crystal  space group  case  theory  remark  result
TiC  Fm-3m  Au on C's site, rich limits set by the pure elements or spontaneous vacancies, ignoring other compounds  optB86b-vdW on r²SCAN geometries  not checked against measurements  solution energy of Au under Ti-rich conditions, relative to bulk Au 3.94 eV; solution energy of Au under C-rich conditions, relative to bulk Au 4.80 eV
Mo  Im-3m  cleavage through a sheet of interstitial H in the (100) plane, 20.14 H per nm² or 2 per primitive cell of the plane, neutral cell, cut between atomic planes 1.58 Å apart  RPBE on rescaled r²SCAN geometries  not checked against measurements; may be of another magnetic state  change in rigid work of separation per H atom relative to the pure crystal -1.03 eV; maximum traction under rigid separation (estimated at the r2SCAN peak-traction opening) 26.5 GPa; relative change in peak traction compared with the pure crystal, estimated at the r2SCAN peak opening -28.5 %
2H-phase MoS2 (P63/mmc) with 12.5% substitution of V for Mo (dopant density 2.3×10²¹ cm⁻³)  -  layered bulk crystal, periodic neutral dopants, pristine r2SCAN+rVV10 cell, no SOC  LAK on r²SCAN+rVV10 geometries  not checked against measurements  free-hole-to-acceptor ratio p/N_A 1
aqueous cleavage of the Si-O bond of Si(CH3)3-OSi(OH)3 (a cluster model of a silylated oxide or low-k film) by HF with HCl  -  3 additional explicit water molecules, 1 M preassociated etchant, direct pathway without adduct formation  ωB97M-V/SMD//B3LYP-D4  this method missed its lab check  ΔG(separated reactants → reactant complex) at 25 °C 13.0 kJ/mol; ΔG(25 °C) for separated reactants → TS (Si–O cleavage with Si–F formation and 2 H transfers) 87.3 kJ/mol; ΔG_PC relative to isolated reactants (T = 25 °C) 7.5 kJ/mol
amorphous InGaZnO_x (In/Ga/Zn molar ratio 1/2/1)  -  O atom (bonded to 2 In and 2 Zn; 3.51 Å from the defect) at an O vacancy (charge 0; the missing O was bonded to 1 In, 1 Ga and 1 Zn; nearest metals Ga at 1.6 Å, Zn at 1.8 Å, In at 2.0 Å, Zn at 3.4 Å and Ga at 3.5 Å)  r²SCAN  not checked against measurements; a learned potential made the glass; with the core hole its sign may differ  initial-state O 1s core-level binding energy shift relative to the O average in the defect-free film 0.08 eV; change in the atom's initial-state O 1s binding energy on introducing the defect 0.02 eV
TaGe2  P6222  r2SCAN structure  HSE06 + Boltzmann transport with a constant mean free path  the same calculation in r2SCAN missed its lab check  Hall carrier concentration n_H at 295 K (from the magnitude of the mean R_H) 1.57 ×10²² cm⁻³; μ_Hall/ℓ (T = 295 K, MFP ℓ in nm) 2.29 cm²/(V s)
unsupported (001) nanosheet of 6 cation layers taken from the θ polymorph of Al2O3 (C2/m)  -  indexed on a 11.8 × 2.9 × 5.6 Å cell, 2×1 cell, with 2 × (O replaced by 2 F) on each face per 34 Å² cell  r²SCAN+rVV10  not checked against measurements  average surface M–O_4c bond length 1.94 angstrom; average Bader charge of surface O_4c -1.68 e
germanium (Ge)  Fd-3m  bismuth on a germanium site at a coherent twin boundary (CTB) on (111), q = +1  r²SCAN (VASP)  not checked against measurements  E_seg at the site nearest the fault plane, negative for binding -0.073 eV
gas-phase dissociation ZrF4(PMe3) → ZrF4 + PMe3  -  -  r²SCAN-D4//ωB97X-D3(BJ)  not checked against measurements  ΔE_diss(0 K) 0.85 eV
ordered Hf0.5Zr0.5O2  Pc  N replacing O, atomically ordered alloy, global-minimum geometry for each charge state q  DD-r²SCAN  the supercell may bias an open shell's anisotropy; not checked against measurements  biaxial strain coefficient of the formation energy ((001) plane, tensile strain positive) in charge state +2, Fermi energy at the valence-band maximum -87 meV/%; formation energy strain slope, uniaxial tension ∥ [100], q = +2, E_F − E_VBM = 0 -21 meV/%
gaseous iPr-dad  -  10 Pa in 100 Pa of N2, iPr-dad: 1,4-diisopropyl-1,4-diazabutadiene  unimolecular rate theory on PBE0-D3(BJ)  the same calculation in ωB97M-V missed its lab check on main-group rates; faster routes may be missing  log k upper limit (base 10, k in s⁻¹) for total one-step unimolecular decomposition at 100 °C -18.8; log k upper limit (base 10, k in s⁻¹) for total one-step unimolecular decomposition at 200 °C -10.7; log k upper limit (base 10, k in s⁻¹) for total one-step unimolecular decomposition at 300 °C -5.3; log k upper limit (base 10, k in s⁻¹) for total one-step unimolecular decomposition at 400 °C -1.6; temperature at which the upper bound on the total single-step unimolecular decomposition rate constant reaches 0.01 s⁻¹ 385 °C
GaAs  F-43m  ordered alloy with Be on 1 of 8 Ga sites, neutral Ga7BeAs8 cell of symmetry F-43m, in shear on (111) along [11-2], other stresses relaxed  GGA-PBEsol  -  shear stress based on instantaneous area at a shear strain γ of 21% 4.55 GPa; shear stress based on instantaneous area at a shear strain γ of 24.5% 4.92 GPa; shear stress based on instantaneous area at a shear strain γ of 28% 5.19 GPa; shear stress based on instantaneous area at a shear strain γ of 31.5% 5.30 GPa; shear stress based on instantaneous area at a shear strain γ of 35% 5.24 GPa; shear stress based on instantaneous area at a shear strain γ of 38.5% 5.08 GPa
reactant complex of the gas-phase oxidative addition Ru(dmbd)(CO)2 + HCl → RuH(dmbd)Cl(CO)2  -  singlet; dmbd: 2,3-dimethylbutadiene  ωB97X-D3(BJ)  -  d(Cl–H) for the bond broken by the reaction 1.28 angstrom; Mayer bond order (MBO) of the Cl–H bond cleaved during the reaction 0.95; ruthenium–chlorine distance for the bond that the reaction forms 2.56 angstrom; Mayer bond order (MBO) of the Ru–Cl bond created during the reaction 0.34; ruthenium–hydrogen distance for the bond that the reaction forms 3.08 angstrom; Mayer bond order (MBO) of the Ru–H bond created during the reaction 0.00
Ir  Fm-3m  free-standing 3.08 nm thick (100) film, 16 atomic layers  r²SCAN  not checked against measurements  formation energy per atom relative to the parent bulk crystal at 0 K 0.181 eV atom⁻¹; surface excess energy based on nominal area at 0 K 3.12 J/m²
atomic H adsorbed on bare TiN(111), ending in Ti  -  coverage of 1.08 nm⁻²  r²SCAN+rVV10  the slab's magnetism is unchecked; the slab's magnetism is probably much exaggerated  minimum H-Ti distance between adsorbate H and surface Ti 1.98 angstrom
amorphous InGaZnO_x (In/Ga/Zn molar ratio 1/1/2)  -  O atom (bonded to 1 In, 1 Ga and 2 Zn; 2.43 Å from the defect) at an O vacancy (charge +2; the missing O was bonded to 2 In and 2 Zn; nearest metals In at 2.0 Å, Zn at 2.4 Å, In at 2.5 Å, Zn at 3.2 Å and Zn at 3.3 Å)  HSE06 on r²SCAN geometries  such values missed their lab check; a learned potential made the glass; includes a lasting rearrangement of the glass  ¹⁷O quadrupole coupling constant (C_Q) -3.13 MHz
CH2N(a) → HCN(a) + H(a) on CoSi(100)-Co/Si  -  -  harmonic transition-state theory on rev-vdW-DF2  this method missed its lab check on barriers  lg(k_fwd/s⁻¹) at 200 °C 5.0; lg(k_fwd/s⁻¹) at 300 °C 6.6; lg(k_fwd/s⁻¹) at 400 °C 7.7; log₁₀(k_−1/s⁻¹), reverse step, per site with θ = 1 for each reacting adsorbate, T = 300 °C 9.4
amorphous InGaZnO4 (cooled at 270 K/ps)  -  O atom (bonded to 1 In and 2 Ga; 2.72 Å from the defect) at interstitial H (charge -1; as H on metal; nearest metals Ga at 1.6 Å, Ga at 2.2 Å, In at 2.2 Å, Ga at 2.8 Å and Zn at 3.0 Å)  HSE06 on r²SCAN geometries  such values missed their lab check; a learned potential made the glass; usually not the lowest form at this charge  ¹⁷O quadrupole coupling constant (C_Q) 5.49 MHz
α-quartz SiO2(10-10) with 7.6 vicinal silanols per nm²  -  surface O atom (bonded to H and Si; accepting an H bond from O, donating an H bond to O; 0.3 Å below the surface's top heavy atom; one of 5 alike)  r²SCAN+rVV10  -  bond length d(O-H) 0.97 angstrom; bond length d(O-Si) 1.64 angstrom; donated H-bond length (H···O) 2.20 angstrom; H···acceptor distance of the hydrogen bond accepted from O 1.74 angstrom
cubic SrTiO3  Pm-3m  In on Sr's site  DD-RSH-CAM  this method missed its lab check  (+/−) level relative to the valence band maximum 3.34 eV; (+/−) level's depth below the conduction band minimum 0.93 eV
CH2CHCCH adsorbed on Al-terminated Al3Ta(110)  -  -  rev-vdW-DF2  -  nearest surface Al distance from adsorbate C 2.01 angstrom; nearest surface Ta distance from adsorbate C 2.26 angstrom; r_max(C–H), adsorbate-internal bonds 1.11 angstrom; longest carbon-carbon bond length in the adsorbate 1.54 angstrom
copper (Cu)  Fm-3m  oxygen interstitial at the 60-degree dislocation with a 1/2⟨110⟩ Burgers vector, 1/2⟨110⟩(111) slip system, dislocation line along ⟨110⟩, one defect every 7.6 Å along the dislocation  GGA-PBEsol  the same calculation in r2SCAN missed its lab check  binding energy to the dislocation (positive = attractive) 0.62 eV
TiCl4 adsorbed on bare cubic TaN(100), distorted  -  coverage 0.65 per nm², intact  vdW-DF2  the thin slab distorts; the surface is metastable, as it has a lower form  minimum Ti-Ta distance between adsorbate Ti and surface Ta 2.87 angstrom
D0a MoNi3  -  r2SCAN-relaxed structure, a < c < b  r²SCAN  -  ballistic-limit conductance per cross-sectional area, current crossing the (001) plane 0.393 ×10¹⁵ S/m²; ballistic-limit conductance per cross-sectional area, current crossing the (100) plane 0.472 ×10¹⁵ S/m²; ballistic-limit conductance per cross-sectional area, current crossing the (010) plane 1.19 ×10¹⁵ S/m²; ballistic-limit conductance per cross-sectional area, current crossing the (110) plane 0.824 ×10¹⁵ S/m²; ballistic-limit conductance per cross-sectional area, current crossing the (101) plane 0.460 ×10¹⁵ S/m²; ballistic-limit conductance per cross-sectional area, current crossing the (011) plane 0.825 ×10¹⁵ S/m²
amorphous Ta2O5 with 4.7 OH per nm²  -  reaction O-H* + Hf(NMe2)4 → O-Hf(NMe2)3* + HNMe2 (Hf(NMe2)4 = tetrakis(dimethylamido)hafnium) at a full inhibitor layer of (dimethylamino)trimethylsilane (bound by SiMe3(NMe2) + H* → SiC3H9* + C2H7N; 3.9 per nm²), less one molecule per cell,, 1.27 nm² cell, gas at 10 Pa  transition-state theory on rev-vdW-DF2//r²SCAN+rVV10  not checked against measurements; an unconfirmed saddle; one patch of a glass that a learned potential made; the slab has a lower form; with estimated vibrations  common logarithm of the net per-site reaction rate in s⁻¹ at 150 °C, competition from other reactions ignored -4.7; common logarithm of the net per-site reaction rate in s⁻¹ at 250 °C, competition from other reactions ignored -4.9; common logarithm of the net per-site reaction rate in s⁻¹ at 350 °C, competition from other reactions ignored -5.0
Si2Cl6 adsorbed on the fluorinated m-ZrO2(-111) surface with a surface F density of 18.0 nm⁻²  -  adsorbed as the whole molecule, 0.75 per square nanometre  RPBE-D3//r²SCAN+rVV10  not checked against measurements; the surface is metastable, as it has a lower form  adsorption energy, defined as E(adsorbate/surface) − E(surface) − E(free adsorbate) -0.45 eV
an interstitial H2 molecule in amorphous In-Ga-Zn oxide (In:Ga:Zn = 1:1:4)  -  mean over sites beside voids, Fermi level at the conduction band minimum, against H2 gas  r²SCAN  a learned potential made the glass; not checked against measurements  formation energy E_f of the intact H2 molecule with charge 0 0.11 eV
regular network Zn-O bond near the interface of a-In3GaZn2O8 with an a-Al2O3 overlayer  -  0.6 Å into the amorphous In3GaZn2O8 from interface 2, total charge 0, reaction: Zn-O + H2 → Zn-H + H-O  r²SCAN  one path at one site in one model; may include a change elsewhere in the stack; not checked against measurements  transition-state energy relative to the isolated neutral site and gas-phase H2 1.79 eV; formation energy of the final state from the neutral site and gas-phase H2 0.76 eV
CsHgBr3  Pm-3m  r2SCAN structure  r²SCAN + Boltzmann transport with a constant mean free path  not checked against measurements; without dispersion, so weakly bound layers or chains may lie too far apart  three-axis-averaged transverse orbital Δρ/ρ(0) at Bℓ = 100 T nm (ℓ the mean free path) 3.1 %; three-axis-averaged transverse orbital Δρ/ρ(0) at Bℓ = 1000 T nm (ℓ the mean free path) 81 %; longitudinal orbital MR (three-axis average, field × mean free path = 100 T nm) 0.20 %; longitudinal orbital MR (three-axis average, field × mean free path = 1000 T nm) 0.84 %
monoclinic hafnia  P21/c  H–H complex (H(i)–H(i)), total magnetic moment 0 μB for q = 0 and 1 μB for q = -1  r²SCAN  one charge is never the lowest (negative U); one vibration describes it poorly; one charge would lose its carrier to a band; the host also self-traps holes; such values missed their lab check  emission FWHM at 0 K for hole capture in charge state -1 0.62 eV
an isolated pair of neutral Mo and Pd atoms  -  lowest electronic state found, relative to the separate atoms  scalar-relativistic MP2  not checked against measurements; less sure, as one determinant describes the pair poorly  interatomic potential at 1.8 Å 2.611 eV; interatomic potential at 2 Å -0.256 eV; interatomic potential at 2.2 Å -0.585 eV
amorphous InGaZnO_x (In/Ga/Zn molar ratio 4/2/3)  -  O atom (bonded to 4 In; 3.58 Å from the defect) at an O vacancy (charge 0; the missing O was bonded to 1 In, 1 Ga and 1 Zn; nearest metals Ga at 1.5 Å, Zn at 1.6 Å, In at 2.1 Å, In at 3.2 Å and In at 3.4 Å)  HSE06 on r²SCAN geometries  such values missed their lab check; a learned potential made the glass  ¹⁷O quadrupole coupling constant (C_Q) 1.92 MHz